DFT results

BaV(SO4)2 (R-3); r2SCAN + SOC; magnetic anisotropy energy density: -0.015 MJ/m³; MAE: -0.014 meV per magnetic atom
BaSn2O2(OH)2 (P21/m), H vacancy, site 2e at 0.7 0.25 0.78; HSE06 (remark: further charges may be stable); (-1/+1) defect level above the top of the valence band: 0.72 eV; (-1/+1) defect level below the bottom of the conduction band: 1.93 eV
Cs2MnAuBr6 (I4/mmm), 197Au Mössbauer spectrum; r2SCAN+rVV10; nuclear quadrupole splitting of Au: 0.48 mm/s; electric field gradient Vzz at Au: 4.51 ×10²¹ V/m²; EFG asymmetry parameter η at the Au site: 0.00
LaAu4In2 (I4/mmm), recoil-free γ-ray resonance absorption by gold-197; r2SCAN; nuclear quadrupole splitting of Au: 0.23 mm/s; electric field gradient Vzz at Au: 2.20 ×10²¹ V/m²; EFG asymmetry parameter η at the Au site: 0.14
Ba4Al5 (P63/mmc); r2SCAN; hull distance: 0.0 meV/atom; energy of cohesion: 3.20 eV per atom; density of states at the Fermi level: 0.40 per eV per atom; bare Sommerfeld coefficient: 8.46 mJ/(mol K²)
Sc3Ni8Pd (R3m); r2SCAN + SOC; magnetic anisotropy energy density: -0.028 MJ/m³; MAE: -0.0034 meV per magnetic atom
MnCoPtZn (F-43m); r2SCAN + SOC; μ_orb of Mn (spins ∥ [1 −1 1]): 0.016 μ_B; μ_orb of Pt (spins ∥ [1 −1 1]): 0.019 μ_B; μ_orb of Mn (spins ∥ [110]): 0.025 μ_B; μ_orb of Co (spins ∥ [110]): 0.032 μ_B
LiHgInBr4 (C2/m); r2SCAN+rVV10; EFG asymmetry parameter η at the Li site: 0.04; electric field gradient Vzz at Hg: -1.26 ×10²¹ V/m²; EFG asymmetry parameter η at the Hg site: 0.62
α-silver(II) sulfate (C2/c); r2SCAN shifted to the HSE06 gap; α at 589 nm (direct transitions only): 40 per μm
BiInS2 (C2/c), positive charge carriers (holes); HSE06 + SOC; thermopower at 900 K for a doping level of 1e+18 cm⁻³: -4 μV K⁻¹; thermopower at 900 K for a doping level of 1e+19 cm⁻³: -4 μV K⁻¹; thermopower at 900 K for a doping level of 1e+20 cm⁻³: -4 μV K⁻¹; thermopower at 900 K for a doping level of 1e+21 cm⁻³: -9 μV K⁻¹
SrHgCd2F8 (Pmmm); r2SCAN; electric field gradient Vzz at Hg: -3.34 ×10²¹ V/m²; EFG asymmetry parameter η at the Hg site: 0.79
beta-potassium ditelluride, mobile electrons; HSE06 + SOC; thermopower at 600 K for a doping level of 1e+21 cm⁻³: -57 μV K⁻¹
Nb2PdS6 (C2/m); HSE06 + SOC; Seebeck coefficient α at 600 K without doping: -4 μV K⁻¹
Ti4AuAlC2 (P-6m2); r2SCAN; electric field gradient Vzz at Au: -28.6 ×10²¹ V/m²; EFG asymmetry parameter η at the Au site: 0.00; magnitude of e²qQ/h at the Au site: 379 MHz; highest nuclear quadrupole resonance frequency of gold: 189 MHz
MgIrZnSi (P-6m2); r2SCAN; T_vis of a 10 nm film: 30 %
BaCl4 (P-1); r2SCAN+rVV10 shifted to the HSE06 gap; Abbe's number: 18
C20H14I2N4O2 (P-1); r2SCAN+rVV10; mean atoms-in-molecules (AIM) charge on H: 0.12 e
3C-SiC(110)–VN interface; r2SCAN; interface energy E_int: 1.56 J m⁻²
Al2Ge2O7 (C2/c), Sb-for-Ge substitution; DD-RSH-CAM (remark: further charges may be stable); (-1/+1) defect level above the top of the valence band: 5.59 eV; (-1/+1) defect level below the bottom of the conduction band: 2.35 eV
Mn3As (I4/mmm); r2SCAN; plasma frequency ωp: 4.26 eV; Fermi-surface rms average of vF: 4.30 ×10⁵ m/s; ρ0 × λ: 12.6 ×10⁻¹⁶ Ω m²; minimum plasma energy ħω_p: 3.94 eV; highest plasma frequency ωp in any direction: 4.83 eV; resistivity scaling figure of merit ρλ for the best axis: 11.2 ×10⁻¹⁶ Ω m²
cubic antiperovskite Ca3GeO (Pm-3m), H interstitial; HSE06 (remark: further charges may be stable); (-1/+1) defect level above the top of the valence band: 0.41 eV; (-1/+1) defect level below the bottom of the conduction band: 0.07 eV
CuRuO(AsO4) (P-1), recoil-free γ-ray resonance absorption by ruthenium-99; r2SCAN; mean isomer shift δ with respect to metallic ruthenium: -0.57 mm/s
YAuSi (P63/mmc); r2SCAN; electric field gradient Vzz at Si: -0.70 ×10²¹ V/m²
SrCaO2 (I41/amd), Co-for-Ca substitution; r2SCAN with HSE06 band edges; (-2/-1) defect level below the bottom of the conduction band: 0.09 eV